Simulation summary

- barium zirconium tin oxide (Ba2ZrSnO6) (P4/mmm), 33% unlike-species pairs, P4/mmm ordering: PET-OMat-S (machine-learned potential) energy relative to the Fm-3m order 14.06 meV/atom
- O6 Pb2 Sb1 Sc1 (P4/mmm), 67% unlike-species pairs, P4/mmm ordering: r²SCAN energy relative to the Fm-3m order 41.33 meV/atom